Calculations on an O dangling bond (backed by one Hf) with added H near the interface of amorphous HfO2 on monolayer WS2 (2.0 Å into the amorphous HfO2 from interface 1) with r2SCAN+rVV10 (remark: one site in one model; shallow levels aren't counted; a lower structure may be missing) yield a thermodynamically stable charge state over the entire 1L-WS2 band gap of 0.00 e.